a-Al2O3 with an OH site density of 7.2 sites/nm², MoCl5 adsorbed on a full inhibitor layer of methanethiol (bound by MeSH + OH* → CH3S* + H2O; 4.5 per nm²), less one molecule per cell,, 1.11 nm² cell, gas at 10 Pa | transition-state theory on rev-vdW-DF2//r2SCAN+rVV10 (remark: not checked against measurements; one patch of a glass that a learned potential made; the slab has a lower form; with estimated vibrations) | log10 θ_mol,eq (fractional, non-reactive) at 400 °C -4.6
amorphous InGaZnO4 with a low mass density of 5.53 g cm⁻³, O atom (neighbours Ga at 1.84 Å (which has 4 O), Ga at 1.85 Å (4 O), Zn at 2.05 Å (5 O); 3.44 Å from the defect) at an O vacancy (charge 0; the missing O was bonded to 2 In and 1 Ga; nearest metals In at 1.5 Å, In at 2.0 Å, Ga at 2.9 Å, Ga at 3.2 Å and In at 3.2 Å), 1 eV broadening, energy scale calibrated to ZnO's measured peak | r2SCAN with a full core hole (remark: not checked against measurements; a learned potential made the glass) | maximum cross-section σ_max of the 1st of 4 O K-edge absorption peaks 1.19 Mb | oxygen K-edge photoabsorption cross section at peak 2 of 4 0.84 Mb | maximum cross-section of the 3rd of 4 peaks in the O K-edge absorption spectrum 0.62 Mb | absolute height of the 4th of 4 oxygen K-edge XAS peaks 0.41 Mb
vacuum-separated HfO2 (011) slab containing 8 cation planes and constructed from the non-centrosymmetric orthorhombic structure (space group Pca2_1), polar axis c, with 1 × (O added as a peroxide) on each face per 37 Å² cell | r2SCAN+rVV10 (remark: not checked against measurements; includes the effect of the field from its faces' net charge; it may have no barrier to the lower form; only metastable) | excess stress per surface in the direction of the 5.22 Å cell edge (positive values tensile) 0.35 N/m | excess in-plane normal force per unit width per face perpendicular to the 5.22 Å cell edge (positive in tension) 1.83 N/m | unsigned excess shear stress τ per film face along the cell's 5.22 Å side 0.38 N/m
three-layer WS2/MoS2/WS2 vdW heterostack with stacking order AbA-BcB-AbA, sites lettered from the bottom, anions in capitals, strained to a common lattice | LDA (remark: not checked against measurements) | calculated band gap 1.05 eV
rhombohedral potassium niobate (R3m, No. 160) | HSE06 on r2SCAN+rVV10 geometries (remark: one mode may be slightly unstable) | calculated band gap 3.57 eV
Mo(NH2)F6* decomposition to Mo(NH2)F5* + F* over Mo/N-terminated β-Mo2N(001) | harmonic transition-state theory on RPBE//rev-vdW-DF2 (remark: the program warned about an electronic state) | log10 k_f(200 °C) in s⁻¹ 13.0 | log10 k_f(300 °C) in s⁻¹ 13.1 | log10 k_f(400 °C) in s⁻¹ 13.1 | log10 of the reverse reaction rate per site in s⁻¹ at unit coverages and 300 °C 4.2
c-indium oxide, oxygen interstitial (O_i), charge +1, spin 1/2, about C1 symmetry, nucleus: In with 6 O at 2.08 to 2.26 Å, 2.18 Å from the atom with the most spin | HSE06 | e²Qq/h of ¹¹⁵In 222 MHz | quadrupolar asymmetry parameter η_Q 0.41 | net spin within the atom's Voronoi cell -0.003 electrons | atomic s spin population ρ_s (PAW sphere) -0.002 electrons | atomic p spin population ρ_p (PAW sphere) -0.003 electrons
Ga2O3 (amorphous), Ga atom (neighbours O at 1.82, 1.92, 1.94 and 1.95 Å; H at 1.77 Å; nearest metal Ga at 3.10 Å; 1.77 Å from the defect) at interstitial H (charge 0; as H on metal; nearest metals Ga at 1.8 Å, Ga at 2.3 Å, Ga at 2.7 Å, Ga at 3.0 Å and Ga at 3.0 Å) | r²SCAN (remark: a learned potential made the glass; this method's Ga and In couplings were 30 to 70% too small in two measured radicals; the isotropic part lacks core polarization; this form is never the stable one in HSE06) | ⁶⁹Ga isotropic HFC constant -93.0 MHz | ⁶⁹Ga hyperfine tensor principal component with the smallest absolute value -67.0 MHz | ⁶⁹Ga hyperfine tensor eigenvalue of second-largest magnitude -105 MHz | principal value of A(⁶⁹Ga) with the largest magnitude -108 MHz